Simulation summary

β-TiCu3, -3% uniaxial strain along [010]; DFT-PBEsol; atomic volume: 12.3 Å³/atom
NbZrN (space group P4/nmm); DFT (r2SCAN); atomic volume: 14.9 Å³/atom
SrCaCu2Si2 (space group P4mm); HSE12s+SOC; atomic volume: 20.9 Å³/atom
HgZn7Te8 (space group P3m1); DFT-PBEsol; atomic volume: 28.7 Å³/atom